First-principles data

- PdCuSn2 (P-3m1): DFT (r2SCAN) interband ε2 (3 eV) 7.6, interband ε2 (5 eV) 5.7
- Mg3Pt4B3 (I-43d): DFT (r2SCAN) interband ε2 (3 eV) 15, interband ε2 (5 eV) 9.0
- Rh5AgIn4 (P4/mmm): DFT (r2SCAN) interband ε2 (3 eV) 11, interband ε2 (5 eV) 8.5
- Mg3Pt2 (P-3m1): DFT (r2SCAN) interband ε2 (0.5 eV) 49, interband ε2 (0.75 eV) 34, interband ε2 (1 eV) 19, interband ε2 (1.25 eV) 23, interband ε2 (1.5 eV) 22, interband ε2 (2 eV) 14
- LiTa2H6 (C2/m): DFT (r2SCAN) interband ε2 (0.5 eV) 12, interband ε2 (0.75 eV) 9.4, interband ε2 (1 eV) 5.3, interband ε2 (1.25 eV) 3.8, interband ε2 (1.5 eV) 9.2, interband ε2 (2 eV) 14
- Mg4AgGa (C2/m): DFT (r2SCAN) interband ε2 (0.5 eV) 94, interband ε2 (0.75 eV) 55, interband ε2 (1 eV) 45, interband ε2 (1.25 eV) 41, interband ε2 (1.5 eV) 35, interband ε2 (2 eV) 16
- Y2HfAl9 (P4/mmm): DFT (r2SCAN) interband ε2 (3 eV) 22, interband ε2 (5 eV) 9.8
- Zr4N (Pm-3m): DFT (r2SCAN) interband ε2 (3 eV) 17, interband ε2 (5 eV) 7.9
- Mg2Ir2Zn3 (C2/m): DFT (r2SCAN) interband ε2 (0.5 eV) 17, interband ε2 (0.75 eV) 33, interband ε2 (1 eV) 31, interband ε2 (1.25 eV) 27, interband ε2 (1.5 eV) 22, interband ε2 (2 eV) 20
- NiPdGe2 (Pmn21): DFT (r2SCAN) interband ε2 (3 eV) 15, interband ε2 (5 eV) 9.5
- Rh2Ir (Immm): DFT (r2SCAN) interband ε2 (3 eV) 16, interband ε2 (5 eV) 3.9
- Zr3Rh4 (R-3): DFT (r2SCAN) interband ε2 (3 eV) 20, interband ε2 (5 eV) 14
- La2Pd3Ga (Fmmm): DFT (r2SCAN) interband ε2 (3 eV) 12, interband ε2 (5 eV) 5.5
- CaYZn (I4mm): DFT (r2SCAN) interband ε2 (0.5 eV) 42, interband ε2 (0.75 eV) 45, interband ε2 (1 eV) 44, interband ε2 (1.25 eV) 24, interband ε2 (1.5 eV) 25, interband ε2 (2 eV) 12
- Sr2La3Si7 (P-62m): DFT (r2SCAN) interband ε2 (3 eV) 10, interband ε2 (5 eV) 7.9
- Sc4Pd2PtAu (R-3m): DFT (r2SCAN) interband ε2 (0.5 eV) 73, interband ε2 (0.75 eV) 21, interband ε2 (1 eV) 12, interband ε2 (1.25 eV) 7.2, interband ε2 (1.5 eV) 6.7, interband ε2 (2 eV) 5.3